{"compound": "α-quartz BeF2", "space_group": "P3121", "system": "(0001) surface, 7.0 Å film", "method": "PET-OMat-S (machine-learned potential)", "surface energy [J m⁻²]": 0.84}